Computed values

- V_O defect in amorphous In-Ga-Sn oxide, In/Ga/Sn = 1/1/1: HISS (remark: a learned potential made the glass; not checked against measurements; some of its traps are shallow in r2SCAN, and may ionise in a larger cell) site-to-site variation (standard deviation) of the +2/0 defect level 0.52 eV, site-to-site variation (standard deviation) of the +2/0 level, after any energetically favorable hop at each charge 0.47 eV, inter-site standard deviation of the ε(+2/0) transition level, same-site charge states 0.37 eV
- interstitial H in amorphous In-Nb-O with an In/Nb atomic ratio of 5/1: HISS (remark: a learned potential made the glass; not checked against measurements; single trapped electrons weren't searched, and may be lower in hybrids; some of its traps are shallow in r2SCAN, and may ionise in a larger cell) site-to-site variation (standard deviation) of the +1/-1 defect level 0.27 eV, site-to-site variation (standard deviation) of the +1/-1 level, after any energetically favorable hop at each charge 0.25 eV
- hydrogen interstitial (H_i) in a-In-Sn-Zn-O with In:Sn:Zn = 3:1:2: HSE06 (remark: a learned potential made the glass; not checked against measurements; the RPA puts such levels lower in energy; some of its traps are shallow in r2SCAN, and may ionise in a larger cell) site-to-site variation (standard deviation) of the +1/-1 defect level 0.15 eV, site-to-site variation (standard deviation) of the +1/-1 level, after any energetically favorable hop at each charge 0.14 eV
- V_O defect in amorphous In-Sn-Zn oxide, In/Sn/Zn = 1/1/1: DD-PBE0 (remark: a learned potential made the glass; not checked against measurements; leaves out sites that trap nothing; some of its traps are shallow in r2SCAN, and may ionise in a larger cell) site-to-site variation (standard deviation) of the +2/0 defect level 0.43 eV, site-to-site variation (standard deviation) of the +2/0 level, after any energetically favorable hop at each charge 0.35 eV, inter-site standard deviation of the ε(+2/0) transition level, same-site charge states 0.33 eV
- F_O defect in a-In-Ga-Zn-O with a cation ratio of In:Ga:Zn = 1:3:6: r²SCAN (remark: a learned potential made the glass; not checked against measurements; some of its traps are shallow in r2SCAN, and may ionise in a larger cell) site-to-site variation (standard deviation) of the +1/-1 defect level 0.21 eV
- V_O defect in amorphous In-Ga-Zn oxide, In/Ga/Zn = 1/2/1: HSE06 (relaxed in HSE06) (remark: a learned potential made the glass; not checked against measurements; the RPA puts such levels lower in energy) site-to-site variation (standard deviation) of the +2/0 defect level 0.41 eV, site-to-site variation (standard deviation) of the +2/0 level, after any energetically favorable hop at each charge 0.30 eV
- interstitial H in amorphous In-Al-O with an In/Al atomic ratio of 2/1: HSE06 (relaxed in HSE06) (remark: a learned potential made the glass; not checked against measurements; the RPA puts such levels lower in energy) standard deviation of ε(+1/-1) across sites (hydride only for q = -1) 0.16 eV
- fluorine substituting for oxygen in amorphous gallium zinc oxide with Ga:Zn = 2:1: r²SCAN (remark: a learned potential made the glass; not checked against measurements) site-to-site variation (standard deviation) of the +1/-1 defect level 0.22 eV
- V_OH defect (one H inside an O vacancy) in a-In-W-Zn-O with In:W:Zn = 3:1:2: HSE06 (relaxed in HSE06) (remark: a learned potential made the glass; not checked against measurements; the RPA puts such levels lower in energy; single trapped electrons weren't searched, and may be lower in hybrids; at some sites another trap is over 1 eV lower) site-to-site variation (standard deviation) of the +1/-1 defect level 0.31 eV, site-to-site variation (standard deviation) of the +1/-1 level, after any energetically favorable hop at each charge 0.33 eV
- nitrogen substituting for oxygen in amorphous gallium zinc oxide with Ga:Zn = 1:2: HISS (remark: a learned potential made the glass; not checked against measurements, and a related check on crystals missed) site-to-site variation (standard deviation) of the +1/-1 defect level 0.27 eV, standard deviation σ of the site-resolved (+1/-1) charge-state transition levels referenced to the valence-band maximum 0.30 eV